With HSE, we obtain for Mo2PtO8 (space group Pnnm, No. 58) (element: Li) a mean lithium binding energy at interstitial sites of 3.72 eV, an average Li insertion potential vs. Li metal of 3.72 V, a ΔV/V0 on Li insertion of 28.5 % and a calculated band gap after filling with lithium of 3.49 eV.
With r²SCAN, we obtain for Dy16O25 (space group P1, No. 1) (remark: 4f levels left out) a calculated band gap of 4.40 eV.
With r2SCAN+rVV10, we obtain for HgIn2SnP4 (space group P-42m) a D_calc of 5.53 g cm⁻³, an energy relative to competing phases of 33 meV atom⁻¹ and a cohesive energy (E_coh) of 3.12 eV/atom.
With r2SCAN+rVV10, we obtain for As18H16S22 (space group P1, No. 1) a magnetic moment per atom of 0.00 μB per atom.
Calculations on NiPt5 (space group Cmmm) with r²SCAN yield a magnetic moment per atom of 0.36 μB per atom.
Calculations on Ta2O4(CO3) (space group P2/m) with r²SCAN yield a volume of 12.6 Å³/atom.
With r2SCAN+rVV10, we obtain for Ge3I4Br2 (space group C2/m, No. 12) a magnetic moment per atom of 0.00 μB per atom.
With r2SCAN+U, we obtain for AuWSbO6 (space group C2/c) a calculated smallest direct gap of 1.37 eV.